According to r2SCAN, nitrogen on the oxygen site near the interface of a-SiO2 on a-InGaZnO4 (distance to interface 1 = 2.5 Å, in a-InGaZnO4, nearest neighbors 1 × Ga, 1 × In, 1 × Zn) (remark: one site in one model; a metastable level in HSE06; the glass itself may hold the carrier; a nearby site is lower; a lower state of another sort isn't counted; includes a wider rearrangement of the stack; not converged with the cell's size; an unsure charge correction; the same calculation in HSE06 missed its lab check) has a (+4/+3) charge transition level above the a-InGaZnO4 VBM of 0.94 eV. At the HSE06 level, C on O's site near the interface of amorphous HfO2 on amorphous InGaZnO4 (3.1 Å into the amorphous InGaZnO4 from interface 1) (remark: one site in one model; one charge is only metastable; the glass itself may hold the carrier; includes a wider rearrangement of the stack; its depth differs with its charge; this method missed its lab check) shows a (+4/+3) charge transition level above the a-InGaZnO4 VBM of 3.03 eV and a (+2/-2) charge transition level above the a-InGaZnO4 VBM of 3.56 eV. At the r2SCAN level, substitutional N on an O site with added H near the amorphous Al2O3/amorphous InGaZnO4 interface (6.5 Å into the a-InGaZnO4 from interface 1) (remark: one site in one model; one charge is only metastable; the glass itself may hold the carrier; the passivant doesn't stay bonded at the defect; includes a wider rearrangement of the stack; the same calculation in HSE06 missed its lab check) shows a (+2/+1) charge transition level above the a-InGaZnO4 VBM of 1.90 eV.